| crystal | system | theory | remark | result |
|---|---|---|---|---|
| SiH₃Cl* → SiH₃* + Cl* on the Si-terminated CoSi₂(111) surface with 3.4 acac/nm² preadsorbed | 1.49 nm² cell, acac: acetylacetonate | harmonic transition-state theory on optB88-vdW//rev-vdW-DF2 | the same calculation in rev-vdW-DF2 missed its lab check on clean surfaces' barriers; the layer has a lower arrangement that the search missed; the surface itself rearranges; the layer rearranges into a higher form than its reference, and a lower one may exist; only an estimate, as no saddle converged | log10 kf(200 °C) in s⁻¹ 4.4; log10 kf(300 °C) in s⁻¹ 5.5; log10 kf(400 °C) in s⁻¹ 6.2; log10 of the unblocked reaction probability per gas-surface encounter at 300 °C (no blocking by the layer) -7.0 |
| reaction chd* → cyclo[CH2CHCHCHCHCH]* + H* on Si/Ti-terminated Ti5Si3(0001) | chd: 1,3-cyclohexadiene | harmonic transition-state theory on rev-vdW-DF2 | this method missed its lab check on barriers; the program warned about an electronic state | log10 kf(200 °C) in s⁻¹ 7.1; log10 kf(300 °C) in s⁻¹ 8.3; log10 kf(400 °C) in s⁻¹ 9.2; log10 of the site-normalized backward rate constant in s⁻¹ at unit coverages, 300 °C -1.7; log10 of the reaction probability per gas-surface collision at 300 °C 0.0 |
| decomposition step of surface-bound cyclic C(O)CCH₂CHCHCHCHCH to cyclic C(O)CCH₂CHCHCCHCH plus adsorbed H on Rh(100) | - | harmonic transition-state theory on RPBE//rev-vdW-DF2 | - | log10 kf(200 °C) in s⁻¹ 8.1; log10 kf(300 °C) in s⁻¹ 9.0; log10 kf(400 °C) in s⁻¹ 9.6; log10 of the site-normalized backward rate constant in s⁻¹ at unit coverages, 300 °C 6.9 |
| the reaction TaCl5* → TaCl4* + Cl* on Al-terminated Al3Ta(110) precovered with 3.6 CH3CH(CH2)CH3 per nm² | 1.4 nm² cell | harmonic transition-state theory on optB88-vdW//rev-vdW-DF2 | the same calculation in rev-vdW-DF2 missed its lab check on clean surfaces' barriers; the layer rearranges into a higher form than its reference, and a lower one may exist; may be too fast, as any rise to the separated fragments isn't counted | log10 kf(200 °C) in s⁻¹ 9.4; log10 kf(300 °C) in s⁻¹ 10.0; log10 kf(400 °C) in s⁻¹ 10.4; log10 of the unblocked reaction probability per gas-surface encounter at 300 °C (no blocking by the layer) -4.2 |
| surface reaction CHNH* → CH* + NH* on η2 CuAl(001) (Al/Cu termination, b < c < a setting) | - | harmonic transition-state theory on rev-vdW-DF2 | this method missed its lab check on barriers | log10 kf(200 °C) in s⁻¹ -2.6; log10 kf(300 °C) in s⁻¹ 0.2; log10 kf(400 °C) in s⁻¹ 2.1; log10 of the site-normalized backward rate constant in s⁻¹ at unit coverages, 300 °C 0.2 |
| reaction SiO* → O* + Si* on Si-terminated Mo3Si(110) precovered with 11.8 O per nm² | supercell area of 1.35 nm² | harmonic transition-state theory on rev-vdW-DF2 | this method missed its lab check on clean surfaces' barriers; the surface itself rearranges; the layer rearranges into a higher form than its reference, and a lower one may exist; the layer has a lower arrangement that the search missed; the barrier may be too high, as the path starts above the reactants' lowest state; the saddle has no imaginary mode on a rigid slab | log10 kf(200 °C) in s⁻¹ -0.7; log10 kf(300 °C) in s⁻¹ 1.7; log10 kf(400 °C) in s⁻¹ 3.3 |
| N₂O* → NO* + N* on Ru(0001) already carrying 2.9 × 10¹⁴ CH₂CHCH₂/cm² | supercell area of 1.02 nm² | harmonic transition-state theory on r²SCAN+rVV10//rev-vdW-DF2 | the same calculation in rev-vdW-DF2 missed its lab check on clean surfaces' barriers | log10 kf(200 °C) in s⁻¹ 10.8; log10 kf(300 °C) in s⁻¹ 11.2; log10 kf(400 °C) in s⁻¹ 11.5; log10 of the site-normalized backward rate constant in s⁻¹ at unit coverages, 300 °C -7.5; log10 of the unblocked reaction probability per gas-surface encounter at 300 °C (no blocking by the layer) 0.0 |
| reaction Ni(dmap)* + H* → Ni* + Hdmap* on Ni/Si-terminated NiSi(010) (axes b < a < c) | Hdmap: 1-dimethylamino-2-propanol, dmap: 1-dimethylamino-2-propoxide | harmonic transition-state theory on rev-vdW-DF2 | this method missed its lab check on barriers; only an estimate, as no saddle converged | log10 of the site-normalized forward rate constant in s⁻¹ at unit coverages, 200 °C -5.8; log10 of the site-normalized forward rate constant in s⁻¹ at unit coverages, 300 °C -2.5; log10 of the site-normalized forward rate constant in s⁻¹ at unit coverages, 400 °C -0.1; log10 of the site-normalized backward rate constant in s⁻¹ at unit coverages, 300 °C 11.3 |
| the reaction CH3CO* → CH2CO* + H* on Pt(111) | - | harmonic transition-state theory on optB88-vdW//rev-vdW-DF2 | the same calculation in rev-vdW-DF2 missed its lab check on barriers | log10 kf(200 °C) in s⁻¹ 3.3; log10 kf(300 °C) in s⁻¹ 5.0; log10 kf(400 °C) in s⁻¹ 6.3; log10 of the site-normalized backward rate constant in s⁻¹ at unit coverages, 300 °C 4.8 |
| the reaction Zr(cyclo[CCHCHCHCH])Cl3* → ZrCl3* + cyclo[CCHCHCHCH]* on Si-terminated ZrSi2(021) (axes c < a < b) | - | harmonic transition-state theory on optB88-vdW//rev-vdW-DF2 | the same calculation in rev-vdW-DF2 missed its lab check on barriers; close to its periodic image, so may depend on the cell's size; DFT didn't follow the whole path | log10 kf(200 °C) in s⁻¹ 2.9; log10 kf(300 °C) in s⁻¹ 4.5; log10 kf(400 °C) in s⁻¹ 5.6; log10 of the site-normalized backward rate constant in s⁻¹ at unit coverages, 300 °C 3.9 |
| the reaction AlHI* → AlI* + H* on Al-terminated Ni2Al3(10-11) | - | harmonic transition-state theory on r²SCAN+rVV10//rev-vdW-DF2 | the same calculation in rev-vdW-DF2 missed its lab check on barriers | log10 kf(200 °C) in s⁻¹ 9.5; log10 kf(300 °C) in s⁻¹ 10.1; log10 kf(400 °C) in s⁻¹ 10.6; log10 of the site-normalized backward rate constant in s⁻¹ at unit coverages, 300 °C 8.2 |
| breakdown of HfH(NH)F already adsorbed on Hf/N-terminated HfN(100) into HfHF* and NH* | - | harmonic transition-state theory on RPBE//rev-vdW-DF2 | - | log10 kf(200 °C) in s⁻¹ -14.7; log10 kf(300 °C) in s⁻¹ -9.9; log10 kf(400 °C) in s⁻¹ -6.5; log10 of the site-normalized backward rate constant in s⁻¹ at unit coverages, 300 °C 6.5 |
| surface RhCl(CO)₂ splitting into RhCl(CO) and CO, all adsorbed, on Al/Rh-terminated RhAl(110) precovered with 4.0 C₂H₅ per nm² | supercell area of 1.01 nm² | harmonic transition-state theory on optB88-vdW//rev-vdW-DF2 | the same calculation in rev-vdW-DF2 missed its lab check on clean surfaces' barriers; may be too fast, as any rise to the separated fragments isn't counted | log10 kf(200 °C) in s⁻¹ 10.4; log10 kf(300 °C) in s⁻¹ 10.8; log10 kf(400 °C) in s⁻¹ 11.0; log10 of the unblocked reaction probability per gas-surface encounter at 300 °C (no blocking by the layer) 0.0 |
| the reaction CH3* → CH2* + H* on Al/Ir-terminated IrAl(110) precovered with 7.8 CH3 per nm² | 1.02 nm² cell | harmonic transition-state theory on r²SCAN+rVV10//rev-vdW-DF2 | the same calculation in rev-vdW-DF2 missed its lab check on clean surfaces' barriers | log10 kf(200 °C) in s⁻¹ 7.9; log10 kf(300 °C) in s⁻¹ 8.8; log10 kf(400 °C) in s⁻¹ 9.5; log10 of the site-normalized backward rate constant in s⁻¹ at unit coverages, 300 °C 2.9 |
| surface reaction SiH₃CH₃_ad → SiH₂CH₃_ad + H_ad on Si-terminated NiSi₂(111) in the presence of 9.5 coadsorbed Cl per nm² | supercell area of 1.15 nm² | harmonic transition-state theory on r²SCAN+rVV10//rev-vdW-DF2 | the same calculation in rev-vdW-DF2 missed its lab check on clean surfaces' barriers; the surface itself rearranges; the layer rearranges into a higher form than its reference, and a lower one may exist | log10 kf(200 °C) in s⁻¹ -7.3; log10 kf(300 °C) in s⁻¹ -4.1; log10 kf(400 °C) in s⁻¹ -1.8; log10 of the site-normalized backward rate constant in s⁻¹ at unit coverages, 300 °C 3.8; log10 of the unblocked reaction probability per gas-surface encounter at 300 °C (no blocking by the layer) -17.0 |
| the reaction CF3C(O)CC(CF3)O* → CC(CF3)O* + CF3CO* on Ir(100) | - | harmonic transition-state theory on rev-vdW-DF2 | this method missed its lab check on barriers | log10 kf(200 °C) in s⁻¹ 3.0; log10 kf(300 °C) in s⁻¹ 4.7; log10 kf(400 °C) in s⁻¹ 6.0; log10 of the site-normalized backward rate constant in s⁻¹ at unit coverages, 300 °C 2.1 |
| the reaction CH3CCHC* → CH2CCHC* + H* on Sc/Si-terminated ScSi(010) (axes c < a < b) | - | harmonic transition-state theory on RPBE//rev-vdW-DF2 | - | log10 kf(200 °C) in s⁻¹ 0.1; log10 kf(300 °C) in s⁻¹ 2.3; log10 kf(400 °C) in s⁻¹ 3.8; log10 of the site-normalized backward rate constant in s⁻¹ at unit coverages, 300 °C 6.1 |
| the reaction MoO2I2* → MoOI2* + O* on Mo(110) precovered with 10.7 H per nm² | 1.12 nm² cell | harmonic transition-state theory on rev-vdW-DF2 | this method missed its lab check on clean surfaces' barriers; it may split as it lands; may be too fast, as any rise to the separated fragments isn't counted | log10 kf(200 °C) in s⁻¹ 10.2; log10 kf(300 °C) in s⁻¹ 10.7; log10 kf(400 °C) in s⁻¹ 11.0 |
| reaction Ru(Me-amd)2(CO)2* → Ru(CH3NC(CH3)NCH2)(Me-amd)(CO)2* + H* on Al-terminated RuAl(100) precovered with 1.9 CH3CH(CH2)CH3 per nm² | 1.61 nm² cell, Me-amd: N,N'-dimethylacetamidinate | harmonic transition-state theory on rev-vdW-DF2 | this method missed its lab check on clean surfaces' barriers; may be too fast, as any rise to the separated fragments isn't counted | log10 kf(200 °C) in s⁻¹ 1.5; log10 kf(300 °C) in s⁻¹ 3.4; log10 kf(400 °C) in s⁻¹ 4.8 |
| the reaction Si3H8* + F* → SiH3SiH2SiH2* + HF* on Si-terminated IrSi(011) (axes b < a < c) precovered with 5.1 F per nm² | 1.57 nm² cell | harmonic transition-state theory on optB88-vdW//rev-vdW-DF2 | the same calculation in rev-vdW-DF2 missed its lab check on clean surfaces' barriers; an adsorbed state may be short-lived; it may split as it lands; the surface itself rearranges; the layer rearranges into a higher form than its reference, and a lower one may exist; the barrier may be too high, as the path starts above the reactants' lowest state; only an estimate, as no saddle converged; further bonds break past the saddle | log10 of the site-normalized forward rate constant in s⁻¹ at unit coverages, 200 °C -4.3; log10 of the site-normalized forward rate constant in s⁻¹ at unit coverages, 300 °C -1.5; log10 of the site-normalized forward rate constant in s⁻¹ at unit coverages, 400 °C 0.4 |
| the reaction TiBr4* → TiBr3* + Br* on Al-terminated Al3Ti(110) precovered with 17.1 Al per nm² | 1.4 nm² cell | harmonic transition-state theory on optB88-vdW//rev-vdW-DF2 | the same calculation in rev-vdW-DF2 missed its lab check on clean surfaces' barriers; DFT didn't follow the whole path; may be too fast, as any rise to the separated fragments isn't counted | log10 kf(200 °C) in s⁻¹ 11.9; log10 kf(300 °C) in s⁻¹ 12.0; log10 kf(400 °C) in s⁻¹ 12.0; log10 of the reaction probability per gas-surface collision at 300 °C 0.0 |
| reaction Mo(N(CH3)2)4* → Mo(CH3NCH2)(N(CH3)2)3* + H* on Si-terminated tetragonal MoSi2(112) precovered with 3.6 N(CH3)2 per nm² | supercell area of 1.65 nm² | harmonic transition-state theory on RPBE//rev-vdW-DF2 | may be too fast, as any rise to the separated fragments isn't counted; the reactant is unbound in this method, so this means little | log10 kf(200 °C) in s⁻¹ -7.0; log10 kf(300 °C) in s⁻¹ -3.6; log10 kf(400 °C) in s⁻¹ -1.1 |
| reaction Si2H6* → 2 SiH3* on Si-terminated C54-TiSi2(111) precovered with 5.9 I per nm² | supercell area of 1.36 nm² | harmonic transition-state theory on rev-vdW-DF2 | this method missed its lab check on clean surfaces' barriers; the layer has a lower arrangement that the search missed; the saddle has no imaginary mode on a rigid slab; the surface itself rearranges; the layer rearranges into a higher form than its reference, and a lower one may exist | log10 kf(200 °C) in s⁻¹ -3.2; log10 kf(300 °C) in s⁻¹ -0.9; log10 kf(400 °C) in s⁻¹ 0.6; log10 of the unblocked reaction probability per gas-surface encounter at 300 °C (no blocking by the layer) -13.0 |
| the reaction CH3F* → CH3* + F* on Al-terminated NiAl(100) | - | harmonic transition-state theory on optB88-vdW//rev-vdW-DF2 | the same calculation in rev-vdW-DF2 missed its lab check on barriers; a structure isn't fully relaxed; the program warned about an electronic state | log10 kf(200 °C) in s⁻¹ 11.8; log10 kf(300 °C) in s⁻¹ 12.1; log10 kf(400 °C) in s⁻¹ 12.3; log10 of the site-normalized backward rate constant in s⁻¹ at unit coverages, 300 °C -16.8; log10 of the reaction probability per gas-surface collision at 300 °C -0.1 |
| reaction Hf(N(CH3)2)* → Hf(CH3NCH2)* + H* on Si-terminated HfSi(210) (axes b < c < a) | - | harmonic transition-state theory on RPBE//rev-vdW-DF2 | the barrier may be too low, as DFT didn't follow the whole path | log10 kf(200 °C) in s⁻¹ 8.9; log10 kf(300 °C) in s⁻¹ 9.8; log10 kf(400 °C) in s⁻¹ 10.5; log10 of the site-normalized backward rate constant in s⁻¹ at unit coverages, 300 °C 8.4 |
| reaction Al(N(CH3)2)2(Me-amd)* → Al(N(CH3)2)2* + Me-amd* on Al/Cu-terminated θ-CuAl2(101) | Me-amd: N,N'-dimethylacetamidinate | harmonic transition-state theory on RPBE//rev-vdW-DF2 | the surface itself rearranges | log10 kf(200 °C) in s⁻¹ 10.2; log10 kf(300 °C) in s⁻¹ 10.9; log10 kf(400 °C) in s⁻¹ 11.5; log10 of the site-normalized backward rate constant in s⁻¹ at unit coverages, 300 °C 9.8; log10 of the reaction probability per gas-surface collision at 300 °C -11.4 |
| surface reaction Ta(CH₃)₃Cl₂(a) → Ta(CH₃)₂Cl₂(a) + CH₃(a) on Si-terminated TaSi₂(10-12) with Ta preadsorbed at 17.7 atoms nm⁻² | supercell area of 1.53 nm² | harmonic transition-state theory on rev-vdW-DF2 | this method missed its lab check on clean surfaces' barriers; the surface itself rearranges; it may split as it lands; the layer has a lower arrangement that the search missed; the saddle is mainly another motion than the bond's breaking; may be too fast, as any rise to the separated fragments isn't counted | log10 kf(200 °C) in s⁻¹ 9.2; log10 kf(300 °C) in s⁻¹ 10.0; log10 kf(400 °C) in s⁻¹ 10.5 |